Compound; System; Method; Remark; Result
clean Ge(001)-2×1; neutral Bi atom on Ge's site, 1.28 nm² cell; RPBE//r²SCAN+rVV10; "r2SCAN+rVV10 missed its lab check; includes a rearrangement of the surface"; E_seg, 9th → 1st (outermost) layer (negative if favorable) -1.80 eV
H-terminated Ge(001)-(2×1); neutral In atom on Ge's site, 1.28 nm² cell; RPBE//r²SCAN+rVV10; r2SCAN+rVV10 missed its lab check; "E_seg, 9th → 1st (outermost) layer (negative if favorable) -0.21 eV; segregation energy from the ninth to the second atomic layer, negative if favourable -0.09 eV; third-layer segregation energy between the dimer rows, referenced to the ninth layer, negative if favourable -0.33 eV; segregation energy from layer 9 to layer 3 (beneath a dimer row), negative if favorable 0.28 eV; segregation energy to the 4th atomic layer from the 9th, between the dimer rows (negative = energetically favored) -0.15 eV; fourth-layer segregation energy under a dimer row, referenced to the ninth layer, negative if favourable 0.26 eV"
H-covered 3C-SiC(001)-2×1; neutral B atom on Si's site, 1.52 nm² cell; r²SCAN+rVV10; "this method missed its lab check; a carrier lies partly on the slab's underside; may include the trapping of the dopant's carrier"; "E_seg, 9th → 1st (outermost) layer (negative if favorable) -1.24 eV; third-layer segregation energy between the dimer rows, referenced to the ninth layer, negative if favourable 0.33 eV; E_seg (layer 9 → layer 1), with that site's H released as ½ H2(g), negative if favorable -1.33 eV"
clean Si(001)-2×1 at an in-plane strain of −1.5%; neutral Bi atom on Si's site, 2.29 nm² cell; HSE06-D3(BJ)//r²SCAN+rVV10; "r2SCAN+rVV10 missed its lab check; its electronic state is in doubt; may include the trapping of the dopant's carrier; the reference's carrier lies at the surface, so it depends on that one's depth"; "E_seg, 9th → 1st (outermost) layer (negative if favorable) -2.26 eV; segregation energy from the ninth to the second atomic layer, negative if favourable -0.67 eV; third-layer segregation energy between the dimer rows, referenced to the ninth layer, negative if favourable -0.41 eV; segregation energy from layer 9 to layer 3 (beneath a dimer row), negative if favorable -0.11 eV; segregation energy to the 4th atomic layer from the 9th, between the dimer rows (negative = energetically favored) -0.41 eV; fourth-layer segregation energy under a dimer row, referenced to the ninth layer, negative if favourable -0.19 eV"
H-terminated Si(001)-(2×1); neutral Al atom on Si's site, 2.36 nm² cell; RPBE//r²SCAN+rVV10; "r2SCAN+rVV10 missed its lab check; a state is metallic, and so sensitive to the k-mesh"; "segregation energy from the ninth atomic layer to the top atomic layer (negative if favourable) -0.10 eV; segregation energy from the ninth atomic layer to the second atomic layer, negative if favorable 0.00 eV; segregation energy, ninth to third atomic layer between the dimer rows, negative values favorable -0.27 eV; E_seg from layer 9 to layer 3 under a dimer row, negative if favourable 0.18 eV; surface segregation energy from the 9th to the 4th atomic layer (between dimer rows), negative if favored -0.12 eV; segregation energy, ninth to fourth atomic layer beneath a dimer row, negative values favorable 0.18 eV"